compound  symmetry  system  theory  remark  result
In₂La₄CaSrN₂  I4/mmm, No. 139  under uniaxial strain of +3.6% in the [110] direction, other dimensions fixed  DFT (PBEsol)  -  strain energy per atom 12.19 meV atom⁻¹; uniaxial normal stress (compression negative) 4.027 GPa
sinoite (disilicon dinitride oxide)  -  +4.5% isotropic strain within the (001) plane  PET-OMAD-S (machine-learned potential)  -  strain energy per atom 52.81 meV atom⁻¹; average in-plane stress (σxx + σyy)/2 (tensile > 0) 15.38 GPa
Cu₃La₄Ge  Pmm2, No. 25  +2.4% isotropic strain within the (001) plane  PET-MAD-S 1.6 (machine-learned potential)  -  strain energy per atom 6.590 meV atom⁻¹; average in-plane stress (σxx + σyy)/2 (tensile > 0) 1.819 GPa
silver(III) oxide (Ag₂O₃)  Fdd2, No. 43  under biaxial strain of -3% in the (100) plane, other dimensions fixed  DFT (PBEsol)  -  strain energy per atom 16.55 meV atom⁻¹; average in-plane stress (σxx + σyy)/2 (tensile > 0) -7.688 GPa
ZnMg₂O₃  I4/mmm, No. 139  uniaxial [001] strain of +0.8%  AM05  -  strain energy per atom 0.414 meV atom⁻¹; uniaxial normal stress (compression negative) 1.720 GPa
YZnPO  R-3m  +6.75% shear strain between [1-100] and [11-20]  DFT (PBEsol)  -  strain energy per atom 13.99 meV atom⁻¹; shear stress 4.127 GPa
α-V2O5  Pmmn  +3% biaxial strain in the (100) plane  DFT (PBEsol)  -  strain energy per atom 6.553 meV atom⁻¹; average in-plane stress (σxx + σyy)/2 (tensile > 0) 2.515 GPa
AlCuMg₂Se₄  I4̄2m, No. 121  -1.5% isotropic strain within the (100) plane  SOGGA  -  strain energy per atom 1.900 meV atom⁻¹; average in-plane stress (σxx + σyy)/2 (tensile > 0) -0.855 GPa
CdHg₄Se₂Te₃  Imm2, No. 44  under biaxial strain of +1% in the (010) plane, other dimensions fixed  DFT (PBEsol)  -  strain energy per atom 1.987 meV atom⁻¹; average in-plane stress (σxx + σyy)/2 (tensile > 0) 0.972 GPa
Rb4ClBr3  Pm-3m  -2.4% uniaxial strain along [110]  r2SCAN meta-GGA  -  strain energy per atom 0.992 meV atom⁻¹; uniaxial normal stress (compression negative) -0.326 GPa
Zn₆Au₂CuNb₃  Cmmm, No. 65  under uniaxial strain of -3.6% in the [010] direction, other dimensions fixed  DFT (PBEsol)  doubtful  strain energy per atom 12.57 meV atom⁻¹
cubic Na3Sb  Fm-3m  -0.5% uniaxial strain along [001]  r2SCAN meta-GGA  -  strain energy per atom -0.006 meV atom⁻¹; uniaxial normal stress (compression negative) -0.009 GPa